Calculations on a freestanding (110) thin film (t = 0.83 nm) of HfSi₂ (Cmcm) (14-layer slab, Si-terminated on both sides, outermost Si–Si interlayer spacing 0.38 Å before relaxation, transport along [11̄0] at 300 K) with PBEsol on rescaled r²SCAN geometries (remark: not checked against measurements) yield a conductance per unit width in the ballistic limit of 2.74 G₀/nm, a G_ballistic/A of 0.257 ×10¹⁵ S/m², a Sharvin conductance per unit area relative to the bulk value of 0.996 and a ratio of electrical conductivity to that of the bulk for a common constant relaxation time of 0.598.